compound; space group; theory; result
CaAgAl₃; I4mm, #107; DFT-r2SCAN; density of states within about 0.4 eV of the Fermi energy 0.337 states/eV per atom
Li₉NS₃; Pm-3m, #221; PBEsol+D3(BJ); "calculated widest DOS gap near the Fermi level E_F 2.442 eV; calculated energy gap between occupied and unoccupied states 2.442 eV"